## PtAsS (No. 198)
DFT-r2SCAN results
volume per atom: 17.9 Å³/atom

## Sr7Mg16PtP16 (No. 8)
DFT-PBEsol results
volume per atom: 22.6 Å³/atom

## HfZrP (Pnma)
DFT-r2SCAN results
volume per atom: 18.4 Å³/atom

## Ti3Ni20B6 (No. 225)
DFT-r2SCAN results
volume per atom: 9.8 Å³/atom